{"formula": "indium(III) nitride", "case": "Cu_In defect", "xc": "DFT (r2SCAN)", "nearest-neighbor Cu-N distance (charge state +2) [angstrom]": 1.80, "displacement of Cu from the lattice site in charge state +2 [angstrom]": 0.75, "nearest-neighbor Cu-N distance (charge state +1) [angstrom]": 1.97, "displacement of Cu from the lattice site in charge state +1 [angstrom]": 0.01, "nearest-neighbor Cu-N distance (charge state 0) [angstrom]": 2.00, "displacement of Cu from the lattice site in charge state 0 [angstrom]": 0.03}
{"formula": "c-boron nitride", "case": "Cu_i defect", "xc": "hybrid DFT (HSE06)", "nearest-neighbor Cu-N distance (charge state +2) [angstrom]": 1.71, "nearest-neighbor Cu-N distance (charge state +1) [angstrom]": 1.76, "nearest-neighbor Cu-B distance (charge state -1) [angstrom]": 1.72}